First-principles data

The etch step (*O)3Zr(OH) + HF(g) → (*O)3ZrF + H2O(g) (HF replacing OH; Zr in place of the reacting Si atom) on α-cristobalite SiO2(101) with 4.9 single silanols per nm² (1.63 nm² cell) was studied in r²SCAN+rVV10, where its computed band gap of the thin slab before the reaction step, including surface states equals 6.32 eV and its computed Eg (thin slab with surface states, after the step, any gaseous product desorbed) equals 6.46 eV.
The etch step F2(g) → F (on a further Si) + F (on the site's own Sn and its neighbour Si), with the surface's Sn-Si parted (the first reaction of F2 near the Sn-Si back bond of (*Si)2(*SiH)SnH; Sn in place of the reacting Si atom) on hydrogen-passivated Si(100)-2×1 surface with one hydrogen atom on each dimer atom (1.18 nm² surface cell) was studied in HSE06-D3(BJ)//r²SCAN+rVV10 (remark: its k-points omit Γ, so the gap may be too wide), where its computed band gap of the thin slab before the reaction step, including surface states equals 2.08 eV, its vacuum-aligned HOMO level of the starting slab equals -5.39 eV, its LUMO level of the slab before the etch step (E_vac = 0) equals -3.31 eV and its computed E_gap (thin slab, incl. surface states, products adsorbed) equals 1.46 eV.
Within HSE06-D3(BJ)//r²SCAN+rVV10, the etch step (*N)SiF3 + HF(g) + NH3(g) → *NH + NH3(g) + SiF4(g) (HF breaking the last Si-N back bond, with NH3 as the proton's relay; once the site has reacted with 2 HF; the site also has a dative bond to *NH2) on amorphous Si3N4 with NH2 and NH surface densities of 4.3 and 4.3 nm⁻² (reacting Si initially bonded to three F (1.61, 1.61, 1.63 Å) and two N (1.73, 2.15 Å), breaking the 1.73 Å bond, cell area 1.16 nm²) (remark: one patch of a glass that a learned potential made; one site of one small amorphous model; the surface is metastable, as it has a lower form) is found to have a computed band gap of the thin slab before the reaction step, including surface states of 4.64 eV, a vacuum-aligned HOMO level of the starting slab of -5.59 eV and a LUMO level of the slab before the etch step (E_vac = 0) of -0.95 eV.